DFT results

CoGa2Al6 (space group P-62m)
functional: OFR2
remark: doubtful: it includes the strain energy of another functional's geometry
formation energy: -0.16 eV per atom

Sc4Bi4Te3Se (space group I4mm)
functional: DFT-HSE06
remark: doubtful: it includes the strain energy of another functional's geometry
formation energy: -0.89 eV per atom

MgRuRhSi (space group F-43m)
functional: DFT-HSE06
remark: doubtful: it includes the strain energy of another functional's geometry
formation energy: -0.79 eV per atom

Y6Ga6SeS2 (space group C2/m)
functional: BEEF-vdW
remark: doubtful: it includes the strain energy of another functional's geometry
formation energy: -1.18 eV per atom

Rh2Si (space group Pnma)
functional: DFT-r2SCAN
formation energy: -0.75 eV per atom

Sc2ZrPd (space group P4/mmm)
functional: DFT-HSE06
remark: doubtful: it includes the strain energy of another functional's geometry
formation energy: -0.50 eV per atom

Nb12MoW3 (space group I4/mmm)
functional: SevenNet-l3i5 (machine-learned potential)
formation energy: -0.05 eV per atom

CsKNa2Se2 (space group P21/m)
functional: DFT-r2SCAN
formation energy: -1.31 eV per atom

Ba2IrPtGe (space group P4/nmm)
functional: PET-MAD-S 1.6 (machine-learned potential)
formation energy: -0.75 eV per atom

H8N2ClF (space group F-43m)
functional: DFT-HSE06
formation energy: -0.75 eV per atom

MgCdZn2Te4 (space group Pm)
functional: optPBE-vdW
remark: doubtful: it includes the strain energy of another functional's geometry
formation energy: -0.55 eV per atom

Hf4NiGe4 (space group C2/m)
functional: DFT-r2SCAN
formation energy: -0.69 eV per atom

W2S3Te (space group Cm), isolated sheet, 1 layer
functional: r²SCAN+D3(BJ)-ATM+SOC
remark: doubtful: it includes the strain energy of another functional's geometry
formation energy: -0.65 eV per atom

FePd2S2 (space group Ibam)
functional: PET-OMat-S (machine-learned potential)
formation energy: -0.31 eV per atom

NaNiO2 (space group Pmmn)
functional: DFT (LDA)
remark: doubtful: it includes the strain energy of another functional's geometry
formation energy: -1.37 eV per atom

PbSbO2I (space group P21/m)
functional: MS0
remark: doubtful: it includes the strain energy of another functional's geometry
formation energy: -1.16 eV per atom

FrNa2AsS4 (space group I-42m)
functional: r²SCAN+D3(BJ)
formation energy: -1.01 eV per atom

GeSiC (space group I41md)
functional: r²SCAN+SOC
remark: doubtful: it includes the strain energy of another functional's geometry
formation energy: 0.39 eV per atom

TaPtGe (space group Pnma)
functional: DFT-r2SCAN
formation energy: -0.44 eV per atom

LaInOSe2 (space group P4/nmm)
functional: DFT-HSE06
formation energy: -1.98 eV per atom

Sn2PbP2Se6 (space group P-3)
functional: DFT-r2SCAN
formation energy: -0.26 eV per atom

MgYScAl (space group F-43m)
functional: DFT-HSE06
remark: doubtful: it includes the strain energy of another functional's geometry
formation energy: -0.34 eV per atom

La2Y4LiAg5 (space group I4/mmm)
functional: BEEF-vdW
formation energy: -0.23 eV per atom

Au6Cu5 (space group Immm)
functional: DFT-HSE06
remark: doubtful: it includes the strain energy of another functional's geometry
formation energy: -0.03 eV per atom

PuOsB4 (space group Cmmm)
functional: r²SCAN-L
remark: not the ground state; doubtful: it includes the strain energy of another functional's geometry
formation energy: -0.53 eV per atom

TiCo2Pt (space group P4/mmm)
functional: DFT-PBEsol
formation energy: -0.54 eV per atom

TiNb2Mo3 (space group P4/mmm)
functional: MS-B86bl
remark: doubtful: it includes the strain energy of another functional's geometry
formation energy: -0.09 eV per atom

Li6AgPdGa4Al6 (space group P-62m)
functional: r²SCAN+rVV10
formation energy: -0.31 eV per atom

ScRhCoSi2 (space group I-4m2)
functional: DFT-HSE06
remark: doubtful: it includes the strain energy of another functional's geometry
formation energy: -0.92 eV per atom

Ag2HgSiOTeSe2 (space group Cm)
functional: DFT-PBEsol
formation energy: -0.40 eV per atom

GaB5P6 (space group P3m1)
functional: SCAN
remark: doubtful: it includes the strain energy of another functional's geometry
formation energy: -0.33 eV per atom

Co5NiB2 (space group C2)
functional: DFT-PBEsol
remark: doubtful: the cell's symmetry or starting geometry may have kept it from a lower structure
formation energy: -0.20 eV per atom